Simulation summary

Within DFT (LDA), the Ruddlesden-Popper phase Ba4Ti3O10 ((001) film, +2% biaxial strain, Fmm2, axes of the ideal Ruddlesden-Popper cell with a ≤ b) (remark: the same calculation in r2SCAN+rVV10 missed its lab check; the cell is polar, so this may be a frozen ferroelectric's response; r2SCAN+rVV10 missed a lab check of how strain shifts anatase's soft mode) is found to have a frequency of the a-polarised soft phonon of 153 cm^-1, a soft-mode frequency (E ∥ b) of 153 cm^-1, a polar soft-mode frequency ωSM along c of 180 cm^-1, a soft-mode fraction of the ionic dielectric constant along a of 0.30, a fraction of the b-axis ionic permittivity due to the soft mode of 0.30 and a proportion of the ionic dielectric response along c arising from the soft phonon of 0.24.